{"formula": "In4Sn3O12", "sg": "P-1", "xc": "DD-r2SCANH with spin-orbit coupling", "difference between the lowest direct and fundamental band gaps (E_dir − Eg) in DD-r2SCANH [eV]": 0.04}
{"formula": "Cu2ZnSiS4", "sg": "Pmn21", "xc": "DD-r2SCANH with spin-orbit coupling", "difference between the lowest direct and fundamental band gaps (E_dir − Eg) in DD-r2SCANH [eV]": 0.00}
{"formula": "La3AlSe6", "sg": "Cmc21", "xc": "DD-r2SCANH with spin-orbit coupling", "difference between the lowest direct and fundamental band gaps (E_dir − Eg) in DD-r2SCANH [eV]": 0.00}
{"formula": "SrScF5", "sg": "C2/c", "xc": "DD-r2SCANH with spin-orbit coupling", "difference between the lowest direct and fundamental band gaps (E_dir − Eg) in DD-r2SCANH [eV]": 0.02}